compound	system	method	remark	Mo 3d5/2 core-level binding energy (CLBE, Fermi-level reference, aligned to one measured peak) [eV]	molybdenum 3d5/2 core-electron binding energy shift (ΔCEBE) from the same level in the substrate [eV]	Mo 3d5/2 XPS shift due to initial-state effects, measured from the substrate's own peak [eV]	core-hole screening contribution to the Mo 3d5/2 BE shift relative to the substrate signal [eV]
bare Mo(110) surface	surface Mo atom (bonded to 10 Mo, and to Cl of the adsorbate; level with the adsorbate-free surface's top heavy atom; one of 5 alike) beside reacted TaCl5 (split into Cl3Ta (on Mo) and 2 × Cl (on Mo)), at a coverage of 0.89/nm²	r2SCAN ΔSCF on r2SCAN+rVV10 geometries	its lab check passed, but had no case like this; other products may be lower	227.75	-0.15	0.00	-0.15